{"formula": "Cu(100) (clean surface)", "case": "ordered monolayer of the phosphonic acid C12H27O3P (R-PO(OH)2 → RPO3H* + ½ H2, R = dodecyl), 3.94 molecules/nm², 1 per cell", "xc": "r2SCAN+rVV10 on rev-vdW-DF2 geometries", "remark": "this kind of calculation missed its lab check; such changes were mostly too negative", "change in work function on coating [eV]": -1.43}